DFT results

MgIn2GeO6 (R3) / DFT (r2SCAN) / mean Bader basin volume V_Bader of Mg: 4.7 Å3 / mean Bader basin volume V_Bader of In: 11.9 Å3 / mean Bader basin volume V_Bader of Ge: 6.2 Å3 / mean Bader basin volume V_Bader of O: 12.6 Å3
TiO2 (P3121) / DFT (r2SCAN) / mean Bader basin volume V_Bader of Ti: 8.7 Å3 / mean Bader basin volume V_Bader of O: 21.3 Å3
RhPdSn (P63/mmc) / DFT (r2SCAN) / mean Bader basin volume V_Bader of Rh: 17.0 Å3 / mean Bader basin volume V_Bader of Pd: 16.3 Å3 / mean Bader basin volume V_Bader of Sn: 15.5 Å3
CaYIrGa (Amm2) / DFT (r2SCAN) / mean Bader basin volume V_Bader of Ca: 14.5 Å3 / mean Bader basin volume V_Bader of Y: 17.4 Å3 / mean Bader basin volume V_Bader of Ir: 34.2 Å3 / mean Bader basin volume V_Bader of Ga: 26.6 Å3